First-principles data

When CaBiO2I (#63) is calculated with r2SCAN, the me* is 0.61 m₀. When a slab model of the (110) surface of MnAu2Zn (~9 Å thick) is calculated with PBEsol, the WF is 4.65 eV. We ran PBEsol+SOC on the (11-20) surface of RhCo3Ni2 (P3m1) (3.8 Å film) and found that its electronic density of states near the Fermi level (within about 0.2 eV) is 1.504 states/eV per atom, its largest atomic spin magnetic moment is 1.945 μB and its magnitude of the largest atomic orbital magnetic moment is 0.094 μB. When Sn substituting for Pb in pyrite-type PbO2 (Pa-3) (1 in 16) is calculated with r2SCAN, the substitutional energy is -2.42 eV. When Zr substituting for W in NbWMn4 (F-43m) (1 in 4) is calculated with HSE06, the electronic density of states near the Fermi level (within about 0.4 eV) is 0.518 states/eV per atom, the spin polarization near the Fermi level is 40.75 % and the largest atomic spin magnetic moment is 3.916 μB. When a neutral interstitial H atom (H_i) in NbRuPt2 (#123) (32-site supercell) is calculated with HSE06, the electronic density of states near the Fermi level (within about 0.4 eV) is 0.449 states/eV per atom. We ran r²SCAN+rVV10 on a substitutional Ni impurity at the Pt site (Ni_Pt) (11-fold site) in HfPt5Al (#123) (1 in every 20 substituted) and found that its electronic density of states near the Fermi level (within about 0.4 eV) is 0.349 states/eV per atom. When the (100) VCr8 surface (#139) (8.5 Å thick film) is calculated with rMS-RPBEl, the WF is 4.06 eV. When a substitutional Se impurity at the N site (Se_N) in CaCo2B2N (#139) (1 in every 5 substituted) is calculated with HSEsol (remark: doubtful: the cell isn't fully relaxed), the electronic density of states near the Fermi level (within about 0.4 eV) is 0.187 states/eV per atom, the spin polarization near the Fermi level is -16.62 %, the net μ_spin per cell is 2.185 μB and the largest atomic spin magnetic moment is 1.292 μB. When a substitutional Br impurity at the Cl site (Br_Cl) in BaH2O7Cl2 (#15) (1 in every 4 substituted) is calculated with r²SCAN+D4, the substitutional energy is 0.37 eV. When K2HfH6 (#189) is calculated with TASK, the mh* (harmonic average over directions) is 2.535 m₀. We ran r2SCAN on Sr3Ir2Ga4 (#12) and found that its electronic density of states near the Fermi level (within about 0.4 eV) is 0.558 states/eV per atom. When the (100) face of barium thioaluminate (BaAl2S4) (#125) (15.3 Å thick film) is calculated with LDA, the ionization potential (IP) is 6.38 eV. We ran optB88-vdW on Ba4PBr5 (#71) and found that its me* is 0.49 m₀. When Fr2HCl (#166) is calculated with DSH, the calculated largest gap near EF is 5.575 eV and the calculated energy separation between the highest filled and lowest empty states is 5.575 eV. We ran r2SCAN on a (110) film of TiVCoAl (about 8 Å thick, with Mg for the outermost Al) (remark: doubtful) and found that its electronic density of states near the Fermi level (within about 0.2 eV) is 0.442 states/eV per atom, its spin polarization near the Fermi level is 67.75 % and its largest atomic spin magnetic moment is 1.923 μB. We ran r2SCAN on the (010) Rb2H2Te surface (#15) (11.8 Å thick film) and found that its ionization potential (IP) is 3.61 eV. When S at a substitutional site (S_C) in 3R graphite (carbon) (1 in every 50 substituted) is calculated with HSE06, the calculated largest gap near EF is 0.568 eV and the calculated energy separation between the highest filled and lowest empty states is 0.568 eV. When undoped C (diamond, Fd-3m) is measured, the band gap is 5.47 eV (300 K). We ran r²SCAN+rVV10 on the (110) MgNi2H3 surface (#64) (8.0 Å thick film) and found that its electronic density of states near the Fermi level (within about 0.2 eV) is 0.286 states/eV per atom. When Nb substituting for Zr (site 2 of 2) in Zr2WMoS8 (Pm) (1 in 8) is calculated with rVV10, the electronic density of states near the Fermi level (within about 0.4 eV) is 0.587 states/eV per atom. When the (010) InGaTe3 surface (#9) (12.8 Å thick film) is calculated with HSE06, the calculated band-gap energy is 1.64 eV. We ran r²SCAN+SOC on the (11-20) surface of La3BiS2 (P-3m1) (8.6 Å film) and found that its calculated band-gap energy is 0.00 eV. When the (10-10) Sc3ZnAl3Si2 surface (#189) (11.6 Å thick film) is calculated with r2SCAN, the mean nearest-neighbor separation is 2.612 Å, the film thickness measured between the outermost atomic centers is 10.32 Å and the minimum interatomic distance is 2.535 Å. When the (100) CaY2As2 surface (#127) (11.6 Å thick film) is calculated with sX-LDA, the calculated band-gap energy is 0.00 eV.